Calculated properties

* α-cristobalite SiO2(101) at a surface fluorine density of 4.9 nm⁻², ligand transfer F* + SiBr(CH3)3 → Br* + SiF(CH3)3, which hands Br to a top Si atom (originally bonded to 3 O and 1 F), surface unit cell of 1.63 nm²: r2SCAN+rVV10 bromine-silicon distance in the transition-state geometry, for the bond that forms 2.67 Å, silicon-fluorine distance in the transition-state geometry, for the bond that forms 2.01 Å, r(Si-Br) at the TS, bond broken 2.85 Å, r(F-Si) at the TS, bond broken 1.68 Å, lower bound on the barrier's imaginary frequency along the reaction coordinate at the transition state 100 cm^-1